DFT results

[DFT (r2SCAN)] Ag₃Sb (space group Pmmn), (021) facet: work function φ = 4.48 eV
[DFT (r2SCAN)] KDyZnO3 (space group Cmcm), (010) surface (remark: 4f levels left out): ionization potential = 3.78 eV
[hybrid DFT (HSE06)] Ga₄HgSb₄Te (space group R3m): calculated smallest direct gap = 0.47 eV, calculated band gap with SOC = 0.19 eV
[DFT (r2SCAN)] OsTa₅ (space group C2/m): total magnetic moment per atom = 0.00 μ_B/atom
[DFT (PBEsol)] PtGe₂ (space group Pnnm): heat of formation = -0.38 eV atom⁻¹
[r²SCAN+rVV10] Cd₂CaP₂ (space group P3̄m1): density ρ = 4.92 g cm⁻³, energy relative to competing phases = -110 meV per atom, cohesive energy of the solid = 3.12 eV atom⁻¹ [observed: density = 4.87 g/cm³ (CaAl2Si2 type, X-ray density, X-ray diffraction)]
[r²SCAN+rVV10] Ag2BeGeS4 (space group I-4): elongation of the Wulff polyhedron = 1.08, flatness of the crystal's equilibrium form = 1, fractional area of the dominant set of symmetry-equivalent faces on the Wulff polyhedron = 60 %, mean specific surface energy of the Wulff polyhedron = 0.64 J m-2, formation energy E_f of 5 nm NPs = -0.430 eV atom⁻¹, ECS sphericity = 0.93
[r²SCAN+U] LaMn3V4O12 (space group Im-3): heat of formation = -2.57 eV atom⁻¹
[r²SCAN, against HSE06's band edges] ScSe₂ (space group C2/m), interstitial H: defect formation energy of interstitial hydrogen in the +1 charge state for EF at the top of the valence band = 0.84 eV
[hybrid DFT (HSE06)] CdK₆O₄ (space group P6₃mc): calculated energy gap = 3.10 eV
[DFT (r2SCAN)] perovskite CuSeO₃ (space group Pnma), (001) facet: DFT-r2SCAN adsorption energy of atomic hydrogen = -0.49 eV
[DFT (r2SCAN)] NiSmAs (space group P6̄m2) (remark: 4f moments left out): total magnetic moment per atom = 0.00 μ_B/atom
[r²SCAN+D4] BiSbTe₃ (space group R3m): heat of formation = -0.20 eV atom⁻¹
[r²SCAN+rVV10] K2GeAs2 (space group Ibam), (010) surface: E_surf = 0.27 J m-2
[the study of a defect (r²SCAN, against HSE06's band edges, with one trapped carrier's self-interaction removed)] Y2Mo4O15 (space group P21/c), Ca on Y's site: formation energy of the defect with the Fermi level at mid-gap, under growth conditions that favour it = 1.25 eV
[r²SCAN, against HSE06's band edges] Mg₃BN₃ (space group P4/mmm), interstitial H: defect formation energy of interstitial hydrogen in the +1 charge state for EF at the top of the valence band = -0.22 eV
[optB86b-vdW] As4Te3Se3 (space group Cm): heat of formation = -0.08 eV atom⁻¹
[DFT (r2SCAN)] GaCuHf (space group P6₃/mmc): heat of formation = -0.42 eV atom⁻¹
[DFT (r2SCAN)] GaFeMn₄ (space group Cm), (101) facet: E_surf = 1.75 J m-2
[hybrid DFT (HSE06)] C₃H₄O₂N₂ (space group C2/c): calculated energy gap = 5.56 eV
[DFT (r2SCAN)] GaNi₅Fe₂ (space group Fmmm), (012) facet: E_surf = 2.01 J m-2
[DFT (r2SCAN)] Al₂Pd₂La (space group P4/nmm), (100) facet: work function φ = 3.88 eV
[hybrid DFT (HSE06)] CdAg₂GeSeS₃ (space group Cm): calculated energy gap = 1.40 eV
[DFT (r2SCAN)] Li₄As₂O₇ (space group P1̄): ε_elec from r2SCAN = 2.62
[DFT (r2SCAN)] TaGaSr₂O₆ (space group I4/m), (001) facet: cation-site CO adsorption energy = -0.57 eV
[hybrid DFT (HSE06)] CuHoSeS (space group P3m1) (remark: 4f levels left out): calculated energy gap = 2.15 eV
[hybrid DFT (HSE06)] Ti₂Sc₂O₇ (space group C2/m): calculated smallest direct gap = 5.57 eV
[r²SCAN+rVV10] BiBaBS₄ (space group C2/m): total magnetic moment per atom = 0.00 μ_B/atom
[hybrid DFT (HSE06)] Sc₂SrO₄ (space group Cmcm): calculated smallest direct gap = 4.57 eV
[r²SCANh] Y17Bi6ScO36 (space group P1): atomic volume = 15.3 A^3/atom
[hybrid DFT (HSE06)] Sr₄LaO₁₀B₃ (space group Cm): calculated smallest direct gap = 5.72 eV
[the study of a defect (r²SCAN, against HSE06's band edges)] ZnH₂C₄O₄ (space group C2/c), N at the O position: formation energy of the defect with the Fermi level at mid-gap, under growth conditions that favour it = 2.67 eV